When a neutral missing Sn atom in tetragonal C2GeSi2Sn [I-4m2] (30 atoms per supercell) is calculated with DFT-LDA, the DOS near EF (about ±0.4 eV) is 0.224 states/eV per atom.
We ran r2SCAN+rVV10 on S on the P site (next to 6 Nb) in monoclinic As2Nb3P2Ta [Cm] (with 16.7% sulfur) and found that its DOS near EF (about ±0.4 eV) is 0.240 states/eV per atom.